| Crystal | Symmetry | Case | Functional | Surface formation energy [J/m2] |
|---|---|---|---|---|
| V3SiC(001) surface | Pnma | 22.2 Å thick film | PBEsol | 2.99 |
| Sn2Cu2Pd(11-20) surface | P-6m2 | 8.8 Å thick film | PBEsol | 0.83 |